Calculated properties

Task: estimate the LDA result for In3AlAs3Sb (space group Pm, #6).
Answer: lowest zone-centre optic mode frequency (negative when imaginary) 33.36 cm⁻¹